Calculated properties

Compound & Space group & Case & Theory & Remark & Result \\
\hline
Si0.75Ge0.25(110)/SiO2 heterostructure with the Si0.75Ge0.25 epitaxially strained to Si & - & Si atom (bonded to 1 F at 1.60 Å and 3 Si at 2.34 to 2.36 Å; bonded to the added F; 0.8 Å into the Si0.75Ge0.25 from the interface) at a Si dangling bond (backed by three Si, a centre of the Pb family) with added F (charge 0; 0.1 Å into the Si0.75Ge0.25 from the interface) in a stack & HSE06 ΔSCF & atoms' shifts narrowly missed their lab check; one small model of the interface; the frozen core made Si's shifts 12% too large in test molecules & Si 2p binding energy shift referenced to the average in the interior of defect-free Si0.75Ge0.25 0.85 eV \\
monoclinic HfO2 & #14 & Ba-on-Hf substitution complexed with a N-on-O substitution, charge +2, spin 1/2, on the O site with 3 Hf at a mean 2.08 Å, about C1 symmetry, nucleus: Ba with 9 O at 2.32 to 3.16 Å and 1 N at 2.85 Å, part of the defect, 2.85 Å from the atom with the most spin & HSE & the isotropic part lacks core polarization & isotropic ¹³⁷Ba hyperfine coupling a 15.5 MHz; anisotropic ¹³⁷Ba hyperfine parameter b (A∥ = a + 2b) 2.30 MHz \\